DFT results

freestanding (001)-oriented Hf0.5Zr0.5O2 thin film 6 cation layers thick, cut from the ferroelectric orthorhombic Pca2_1 phase, polar axis c, Hf and Zr in alternate planes, 1×2 cell, with 2 × (OH⁻ added on the positive face and H⁺ added on the negative face), doped with 1 N for O and 1 F for O per 53 Å² cell, dopants in the outermost cation layer at the polarization's negative face by r2SCAN+rVV10 (remark: not checked against measurements; sensitive to the arrangement of H; the k-mesh can miss a band edge) => ionization energy (IE) of the surface toward which the polarization points 6.88 eV, IP (P⁻ surface) 6.76 eV, P+ surface electron affinity 2.67 eV, E_vac − E_CBM at the negative polar face 2.55 eV, computed band gap (counting any surface states) 4.21 eV
isolated slab with 6 metal-atom layers built from bulk P21/c ZrO2 in the (001) orientation, 1 Ge (on Zr) per 54 Å² 2×1 cell, clean faces, dopants in the first cation layer by r2SCAN+rVV10 (remark: not checked against measurements; the k-mesh can miss a band edge) => ionisation energy I for the face near the dopant sites 7.88 eV, ionization energy at the surface far from the dopants 8.11 eV, electron affinity Eea of the film face nearer the dopant atoms 3.62 eV, EA (far face) 3.85 eV, computed band gap (counting any surface states) 4.26 eV
free-standing brookite TiO2(111) slab with 4 cation layers, H2O adsorbed on both surfaces at 4 per 74 Å² each, indexed to lattice parameters 9.2, 5.4 and 5.1 Å by one-shot HSE06 on r2SCAN+rVV10 orbitals and geometries (remark: not checked against measurements; sensitive to the arrangement of H; the k-mesh can miss a band edge) => ionisation potential averaged over the two faces 7.45 eV
isolated slab with 6 metal-atom layers built from bulk P21/c HfO2 in the (001) orientation, 2×1 cell, bare, 1 Ta on Hf sites and 1 N on O sites per 53 Å² cell, dopants in the middle layers by one-shot HSE06 on r2SCAN+rVV10 orbitals and geometries (remark: not checked against measurements; the k-mesh can miss a band edge) => IP (surface with the higher vacuum level) 8.11 eV, depth of the valence band maximum below the lower of the two surface vacuum levels 7.88 eV, electron affinity (E_vac − EC), higher-E_vac face 3.15 eV, electron affinity (EA) on the lower-vacuum-level side 2.92 eV, computed band gap (counting any surface states) 4.97 eV
unsupported (001) thin film of β-phase (C2/m) Ga2O3 with a thickness of 5 cation layers, indexed with a = 12.2 Å, b = 3.0 Å, c = 5.8 Å, no adsorbates by r2SCAN+rVV10 (remark: the same calculation in HSE06 missed its lab check; the k-mesh can miss a band edge) => ionization energy from the bulk VBM at the surface with the higher vacuum level 9.68 eV
freestanding (100)-oriented Hf0.5Zr0.5O2 thin film 6 cation layers thick, cut from the ferroelectric orthorhombic Pca2_1 phase, polarization along c, layer-ordered Hf/Zr, 1×2 surface cell, clean faces, 2 Sm on Hf sites and 1 O vacancy per 51 Å², dopants in the surface cation layer on the side whose vacuum level was lower in the undoped film by r2SCAN+rVV10 (remark: not checked against measurements; the doped film is only metastable; the k-mesh can miss a band edge; 4f levels left out) => ionization potential, face with the higher vacuum level before doping 7.59 eV, surface ionization energy, face with the lower undoped-film vacuum level 6.04 eV, χ at the face whose vacuum level was higher before doping 3.63 eV, electron affinity at the face with the lower pre-doping vacuum level 2.09 eV, computed band gap (counting any surface states) 3.96 eV
suspended 6-cation-layer-thick TiO2 membrane cut parallel to the (101) plane of anatase (I41/amd), Sr-doped on Ti sites in a 2×1 cell, 1 Sr and 1 O vacancy per 39 Å² cell, bare, dopants in the middle layers by r2SCAN+rVV10 (remark: not checked against measurements; the k-mesh can miss a band edge) => IP (surface with the higher vacuum level) 7.74 eV, depth of the valence band maximum below the lower of the two surface vacuum levels 7.33 eV, electron affinity (E_vac − EC), higher-E_vac face 5.33 eV, electron affinity (EA) on the lower-vacuum-level side 4.91 eV, computed band gap (counting any surface states) 2.42 eV
free-standing 6-cation-layer (01-11) slab of hexagonal P-3m1 La2O3, hkl for a 3.9 × 3.9 × 6.1 Å cell, ε_biax = +2%, bare by one-shot HSE06 on r2SCAN+rVV10 orbitals and geometries (remark: not checked against measurements; the k-mesh can miss a band edge) => ionisation potential averaged over the two faces 5.66 eV, electron affinity averaged over both surfaces 0.97 eV, computed band gap (counting any surface states) 4.69 eV
a free-standing (111) film of 5 cation layers cut from rhombohedral (R3) HfO2, indexed on a 5.1 × 5.1 × 5.1 Å cell, with 2 × (O replaced by NH) on each face per 44 Å² cell, faces named by its polarization as cut by one-shot HSE06 on r2SCAN+rVV10 orbitals and geometries (remark: not checked against measurements; the film left that phase as it relaxed, and what it became depends on the search; sensitive to the arrangement of H; the k-mesh can miss a band edge) => ionization energy (IE) of the surface toward which the polarization points 6.15 eV, IP (P⁻ surface) 6.15 eV, P+ surface electron affinity 1.07 eV, E_vac − E_CBM at the negative polar face 1.08 eV, computed band gap (counting any surface states) 5.07 eV
free-standing rutile (P42/mnm) GeO2(001) slab with 10 cation layers, 2×2 slab, coverage of 8 H2O per 78 Å² on each face by r2SCAN+rVV10 (remark: not checked against measurements; sensitive to the arrangement of H; the k-mesh can miss a band edge) => ionisation potential averaged over the two faces 6.38 eV, electron affinity averaged over both surfaces 3.50 eV, computed band gap (counting any surface states) 2.88 eV
a free-standing (111) film of 6 cation layers cut from monoclinic (P21/c) HfO2, bare, doped with 1 Al for Hf and 1 interstitial H per 49 Å² cell, dopants in the middle layers by one-shot HSE06 on r2SCAN+rVV10 orbitals and geometries (remark: not checked against measurements; the k-mesh can miss a band edge) => IP (surface with the higher vacuum level) 7.91 eV, depth of the valence band maximum below the lower of the two surface vacuum levels 7.72 eV, electron affinity (E_vac − EC), higher-E_vac face 2.29 eV, electron affinity (EA) on the lower-vacuum-level side 2.09 eV, computed band gap (counting any surface states) 5.62 eV
free-standing (001) slab of antipolar orthorhombic (Pbca) ZrO2 with 6 cation layers, indexing cell: 10.1 × 5.3 × 5.1 Å, surface substitution: O → 2 F, count on each face: 2 per 53 Å² cell by r2SCAN+rVV10 (remark: not checked against measurements; the k-mesh can miss a band edge) => ionisation potential averaged over the two faces 8.43 eV, electron affinity averaged over both surfaces 3.95 eV, computed band gap (counting any surface states) 4.47 eV